Simulation summary

Crystal; Symmetry; Case; Theory; Remark; Result
ScTaRuIn; P4mm; -; AM05; -; "density of electronic states g(E) within roughly 0.2 eV on either side of the Fermi level 0.771 states/eV per atom; average vF 2.344 10⁵ m/s"
Hg₃CdS₂Se₂; Cmm2, No. 35; cell parameters taken from Hg₃PbS₂Se₂; revM11; -; calculated smallest valence-to-conduction band gap at the same k-point 4.854 eV
Cr₂TaWN₄; P3m1, No. 156; -; PBEsol+DMFT; -; "max. long-lived d moment (PM state) 0.506 μB; max. d-shell μ_inst 1.981 μB; quasiparticle mass enhancement 1.270"
La3LuBiSb3; Amm2; -; r2SCAN; -; "ρ 7.141 g cm⁻³; avg. NN distance rNN 3.188 Å; unit cell dimension a 4.580 Å; lattice parameter b 12.95 Å; lattice constant c 9.145 Å; mean bond length between the Lu site and its 6 nearest neighbours 3.158 Å"
MnS₆F₂; C2/m, No. 12; biaxially strained by -3.6% in the (010) plane; LDA+U; -; magnetic moment per atom 0.6 μB/atom
YSc₂AlN₄; Cm, No. 8; -; PBEsol; doubtful: the gap is so narrow that the bands may be inverted; CBM effective mass 0.25 m₀
Ru₂NiGa₂; I4mm, No. 107; -; r2SCAN; -; volume per atom 13 Å^3/atom
Ca₄Sb₂S; I4̄2d, No. 122; biaxially strained by +1% in the (001) plane; SevenNet-0 (machine-learned potential); -; "strain energy 1.367 meV atom⁻¹; half-trace of the in-plane stress tensor (compression negative) 0.745 GPa"
PtNi7; P-6m2; +2.4% biaxial strain in the (0001) plane, other dimensions held; PBEsol; doubtful; strain energy 20.64 meV atom⁻¹
ordered Ta₀.₂₅Nb₀.₇₅B; Pm3̄m, No. 221; -1.6% axial strain in the [110] direction; SG4; -; volume per atom 12 Å^3/atom
MoHf2Se3Te3; P3m1; -; LDA; doubtful: it includes the strain energy of another functional's geometry; formation energy per atom -0.8 eV atom⁻¹
LaKSeTe; R3m, No. 160; cell parameters taken from LaTlSeTe; r2SCAN; -; calculated energy band gap 2.1 eV